With DFT-r2SCAN, we obtain for the (110) surface of Pd5CuIn4 [P4/mmm] (6.8 Å film) a work function Φ of 4.57 eV.
Calculations on CoCu3Ni (11-20) [R3m] (slab thickness = 5.0 Å) with SOGGA (remark: doubtful: it includes the strain energy of another functional's geometry) yield a surface formation energy of 2.41 J/m2.
Calculations on substitutional iron on the copper site (FeCu) in copper metasilicate (CuSiO3) [Pmma] (1 out of 8) with rVV10 (remark: not the ground state; doubtful: the cell isn't fully relaxed) yield a ΔE_sub of -0.45 eV.
Calculations on CaHe2ZrF6 [Fm-3m] with DFT-PBEsol yield a Hill-averaged shear modulus GH of 24.26 GPa, an E_Hill of 64.06 GPa, an elastic stiffness coefficient c11 of 153.3 GPa, an elastic stiffness coefficient c12 of 12.33 GPa and an elastic stiffness coefficient c44 of 9.55 GPa.
With DFT-HSE06, we obtain for a neutral nitrogen vacancy defect (VN) (next to 3 In and 1 Y) in GaIn6N8Y [P-42m] (vs. pure elements, 32 atoms/cell) (remark: doubtful: it includes the strain energy of another functional's geometry) a ΔEf of 1.84 eV.
Calculations on the (110) surface of In2AsSb [I-42d] (6.7 Å film) with MS-B86bl yield an E_vac − E_VBM of 4.67 eV.
Calculations on HfO8Ti2W [C2] with DFT-r2SCAN yield a mean density of states in a window of roughly ±0.4 eV centred on EF of 0.354 states/eV per atom, a degree of spin polarisation around EF of 82.40 % and a largest on-site spin moment of 0.598 μB.
Calculations on Au substituting for Mo in Mo2C [P-31m] (16.7% Au) with LDA+SOC yield a mean density of states in a window of roughly ±0.4 eV centred on EF of 0.541 states/eV per atom.
With r2SCAN+D3(BJ), we obtain for BiSbSeTe2 [Cm] an atomic volume of 31.7 Å^3/atom.
With rigid-ion Morse (force field), we obtain for Ni2O4Sn [Fd-3m] a bulk modulus B of 162 GPa.
With HSEsol+SOC, we obtain for BaCu4P2 [C2/m] a mean density of states in a window of roughly ±0.2 eV centred on EF of 0.289 states/eV per atom.
Calculations on Ag8Cu (0001) [P-31m] (slab thickness = 20.8 Å) with DFT (LDA) yield a work function Φ of 4.81 eV.
With DFT-r2SCAN, we obtain for substitutional barium on the potassium site (BaK) in Cl6K2LiSc [I4/m] (1 out of 10) a lattice parameter a of 6.958 Å, a length of lattice vector c of 10.27 Å, an average nearest-neighbor distance at the 8-coordinate dopant site of 3.262 Å and a change in cell volume per atom of 0.376 %.
Calculations on Fe4Mn [R-3m] with MEAM (force field) yield an atomic volume of 11.8 Å^3/atom.
Calculations on a neutral interstitial hydrogen atom (H_i) in AlCaCu2 [R-3m] (vs. pure elements, 32 atoms/cell) with PET-OMat-S (machine-learned potential) yield a ΔEf of -0.24 eV.
Calculations on Cl substituting for F (3-fold site) in LiSr3Be3B3O9F4 [R3m] (1 in 8) with DFT-r2SCAN yield a ΔE_sub of 4.50 eV.
Calculations on As7NPt4 [R3] with PET-OMAD-S (machine-learned potential) yield a vt (polycrystal) of 2.556 km s⁻¹ and an elastic-constant Debye temperature TD of 330.6 K.
With MACE-MPA-0 (machine-learned potential), we obtain for a freestanding sheet of NiPtS4 [P2/m] (thickness 1 layer) (remark: doubtful: it includes the strain energy of another functional's geometry) a formation energy of -0.26 eV atom⁻¹.
Calculations on HgTe3Zn2 [Imm2] with DFT-HSE06 yield a lattice parameter a of 4.437 Å, a b-axis length of 13.31 Å, a length of lattice vector c of 6.291 Å, a mass density of 6.386 g cm⁻³, an average distance from each atom to its closest neighbor of 2.688 Å and a separation of the closest pair of atoms of 2.659 Å.
Calculations on MnFeCu2Te4 [P-42m] with MACE-MPA-0 (machine-learned potential) (remark: not the ground state) yield an elastic-constant Debye temperature TD of 176.9 K.
Calculations on Br4ClInK4 [I4/m] with PET-OMAD-S (machine-learned potential) yield an elastic stiffness coefficient c44 of 4.03 GPa, a max. Γ phonon freq. (computed cell) of 124.0 cm-1, a formation energy referenced to the I4/m phases of K4InBr5 and K4InCl5 of 4.503 meV atom⁻¹, a ν (Hill average) of 0.296, a polycrystalline longitudinal sound velocity of 2.878 km s⁻¹ and a vt (polycrystal) of 1.548 km s⁻¹.
Calculations on substitutional phosphorus on the sulfur site (P_S) (site 2 of 8) in Mo2S8TiV [P3m1] (1 out of 24) with rVV10 yield a ΔE_sub of 2.02 eV.
Calculations on InLa3Mg3Pd2 (10-10) [P-62m] (slab thickness = 13.0 Å) with SevenNet-l3i5 (machine-learned potential) yield a surface formation energy of 0.57 J/m2.
Calculations on Ag2CaGeS4 (100) [I222] (slab thickness = 10.2 Å) with DFT-HSE06 yield an electron affinity (EA) of 4.37 eV.